Calculated properties

DFT (r2SCAN) gives Cu substituting for Al at the Σ7 (321)[-111] symmetric tilt grain boundary in CsCl-type NiAl (substituting for Al 2.1 Å from the boundary plane, one solute atom per 0.92 nm²) (remark: not checked against measurements) a segregation energy relative to a substitutional site in bulk NiAl (negative = favorable segregation) of -0.37 eV.